Calculated properties

| Compound | Symmetry | Theory | Volume [Å³ per atom] |
|---|---|---|---|
| In2Ga2Sb3As | Pmm2 | PET-MAD-S 1.6 (machine-learned potential) | 30 |